Calculated properties

formula	symmetry	case	theory	remark	result	measured
ZnMg₂O₃	P3̄m1	(0001)-plane biaxial strain: +2.4%	rigid-ion Morse (force field)	-	strain energy 11.42 meV per atom; average in-plane normal stress (+ tensile, − compressive) 7.814 GPa	-
InAl2As3	I-4m2	-	PBEsol+D3(BJ)	-	theoretical energy band gap 1.14 eV	-
4H-ZnS	-	(0001)-plane biaxial strain: +0.75%	r2SCAN	-	theoretical energy band gap 2.73 eV	unstrained ZnS (4H, P63mc): band gap = 3.85 eV
GaInSSe	-	nanosheet	PBE0@PBE	doubtful	ionization potential (IP) 6.82 eV	-
InGaSe3	P63/mmc	-	r2SCAN	-	V/N 24.9 A^3/atom	-
InNaGeF₆	F4̄3m	-	PBEsol	doubtful	m_e* 0.99 mₑ	-
Ge₆O	P3̄1m	at p = 10 GPa	GFN1-xTB (tight binding)	doubtful: it relaxed to a cell whose proportions differ from the given one's by over 8%	V/N 16.9 A^3/atom	-
Mo₂NbCN₂	P6̄m2	-	PET-OMat-S (machine-learned potential)	-	minimum optical phonon frequency ω_min at the Γ point (imaginary modes negative) 161.3 cm⁻¹	-
TiZrHf₂N₄	Pmm2	(001)-plane biaxial strain: -1%	PET-MAD-S 1.6 (machine-learned potential)	-	strain energy 3.222 meV per atom; average in-plane normal stress (+ tensile, − compressive) -4.627 GPa	-
AlLi₃H₆	R3̄	uniaxially strained by +3% along [0001]	MS2	-	theoretical energy band gap 4.01 eV	-
Sn₂Au₂Ag₃Pd	Pm	-	PET-OMat-S (machine-learned potential)	-	minimum optical phonon frequency ω_min at the Γ point (imaginary modes negative) 37.11 cm⁻¹	-
Ga₄Te₂SeS	P3m1	-	MACE-MPA-0+D3(BJ) (machine-learned potential)	-	V/N 26.2 A^3/atom	-